First-principles data

Cl1 Cs4 I4 K1 (Immm)
functional: GGA-PBEsol
V/N: 51 Å³/atom